Calculated properties

PBEsol + Boltzmann transport with a constant mean free path gives LaPdHg intermetallic [P-62m, #189] (DFT-r2SCAN optimised crystal structure) (remark: the same calculation in r2SCAN missed its lab check) an ordinary low-field Hall coefficient R_H for B ∥ a at 295 K (negative for electrons) of -0.743 ×10⁻¹⁰ m³/C, an initial slope dρ_H/dB of the ordinary Hall resistivity at 295 K for B ∥ c (negative if electron-like) of -2.07 ×10⁻¹⁰ m³/C and a direction-averaged ordinary low-field Hall coefficient R_H at 295 K (negative for electrons) of -1.19 ×10⁻¹⁰ m³/C. HSE06-D3(BJ)//r2SCAN+rVV10 predicts that the etch step (*O)3SiF + COF2(g) → (*O)2SiF2 + *OCOF (COF2 breaking the Si-O back bond) on amorphous SiO2 with 4.1 OH per nm² (at the Si that starts bonded to F at 1.58, O at 1.60, O at 1.61 and O at 1.63 Å, whose 1.63 Å bond breaks, 1.45 nm² cell) (remark: not checked against measurements; one patch of a glass that a learned potential made; one site of one small amorphous model; the reference surface relaxed to a lower form; the surface is metastable, as it has a lower form) has a ΔE_ads prior to reaction (< 0 when bound) of -0.40 eV and an E_rxn (product minus isolated reactants) of -1.66 eV. DD-r2SCAN gives F on O's site next to N on O's site in HfO2 [Pca21] (in its lowest form at each charge) (remark: not checked against measurements) a ΔV_rel (q = -2, E_F = E_V) of 8.0 Å3, a trace of the relaxation volume tensor for q = -2, E_F at the CBM of 4.4 Å3, a slope of defect formation energy vs. (001) biaxial tensile strain, charge state -2, Fermi level at VBM of -49 meV/% and a slope of defect formation energy vs. tensile strain, uniaxial stress along [100], charge -2, Fermi level at the valence band edge of 12 meV/%. HSE06 on r2SCAN+rVV10 geometries gives ZrO₂ in the polar orthorhombic Pca2_1 phase ((111) orientation, 0% biaxial strain, uniform P reversal, +P → tetragonal → -P) a calculated energy gap (at the transition state) of 5.82 eV.